First-principles data

MgO in Fm-3m, no. 225, substitutional Li impurity at the Mg site (Li_{Mg}), charge 0, spin 1/2, about C4v symmetry by r²SCAN on HSE06 geometries (remark: HSE06, which gave the structure, may spread the hole too far) -> net spin on all the Li atoms 0.00 electrons, net spin on all the Mg atoms -0.03 electrons, net spin on all the O atoms 1.03 electrons